Computed values

1. PdSeO3 (P21/m): r2SCAN+rVV10 shortest bond length from Pd to its first coordination sphere 2.013 angstrom, longest Pd bond length in the first coordination shell 2.018 angstrom
2. Pd5Sn (C2/m): r²SCAN shortest bond length from Pd to its first coordination sphere 2.769 angstrom, longest Pd bond length in the first coordination shell 2.853 angstrom
3. SrPdO3 (C2/m): r²SCAN shortest bond length from Pd to its first coordination sphere 1.995 angstrom, longest Pd bond length in the first coordination shell 2.024 angstrom
4. PdSe2 (P21/c): rVV10 shortest bond length from Pd to its first coordination sphere 2.519 angstrom, longest Pd bond length in the first coordination shell 2.525 angstrom